DFT results

According to ωB97X-D3(BJ), gaseous SbEt2⁺ (singlet, cation of: diethylantimony) has a zero-point energy correction of 3.548 eV.
According to ωB97X-D3(BJ), gaseous WHF3 (name: trifluorohydridotungsten) has a zero-point energy correction of 0.331 eV, a lowest vibrational frequency in the harmonic approximation of 141 1/cm and a highest vibrational frequency in the harmonic approximation of 2124 1/cm.
At the ωB97X-D3(BJ) level, gaseous Zn(OSiMe3)⁻ (singlet, anion of: (trimethylsiloxo)zinc) shows a zero-point energy correction of 3.100 eV.
According to ωB97X-D3(BJ), gaseous InMe3(PMe3)⁻ (doublet, in loosely held pieces, anion of: trimethyl(trimethylphosphine)indium) (remark: the ion is at best metastable) has a zero-point energy correction of 5.945 eV.